Calculated properties

Crystal; Case; Method; Remark; Result
amorphous SiO2 with 4.1 OH per nm²; "reaction C6H4N3* + H2O → benzotriazole + OH* at a full inhibitor layer of benzotriazole (bound by benzotriazole + OH* → C6H4N3* + H2O; 2.1 per nm²), 1.45 nm² cell, gas at 10 Pa"; transition-state theory on r2SCAN+rVV10; "this method missed its lab check on layers' densities and losses; one patch of a glass that a learned potential made; the slab has a lower form"; "Ea,des of the gaseous product at 250 °C (Arrhenius) 0.66 eV; lg(A/s⁻¹), desorption of the gaseous product, T = 250 °C 16.9; log10[k_des(product) (s⁻¹)] at 250 °C 10.5"
amorphous Si3N4 with 4.3 NH2 and 4.3 NH per nm²; reaction N-H* + Ru(EtCp)(NC4H4) → N-Ru(EtCp)* + pyrrole (Ru(EtCp)(NC4H4) = (ethylcyclopentadienyl)(pyrrolyl)ruthenium), 1.16 nm² cell, gas at 10 Pa; transition-state theory on HSE06-D3(BJ)//r2SCAN+rVV10; "not checked against measurements; its edge-sharing tetrahedra may be unusually reactive; one patch of a glass that a learned potential made; the slab has a lower form"; "Ea,des of the gaseous product at 250 °C (Arrhenius) 1.16 eV; log10[k_des(product) (s⁻¹)] at 250 °C 7.5"